According to r²SCAN, orthorhombic NiHf3As7 in Pnma, no. 62 has a ΔH_f of -0.7 eV per atom.

According to r²SCAN, orthorhombic TaKSe3 in Pnma, no. 62 has a theoretical density of 5.66 g/cm3, an energy above the lowest-energy combination of other phases of 10 meV per atom and a cohesion energy of 4.38 eV per atom.

According to r²SCAN, with faces that a learned potential relaxed and DFT didn't, hexagonal Mn5Si3C in P63/mcm, no. 193 has an energy of formation of a 5 nm nanocrystal based on surface slabs optimised with an ML potential instead of DFT of -0.066 eV per atom.

According to HSE06+D3, orthorhombic TcMo17S36 in Amm2, no. 38 has an energy above the lowest-energy combination of other phases of 16 meV per atom.